Computed values

r2SCAN+U gives SrVO(PO4) in C2/c (at 600 K) a 50% thermal conductivity accumulation frequency of 98 1/cm and a 90% thermal conductivity accumulation frequency of 623 1/cm.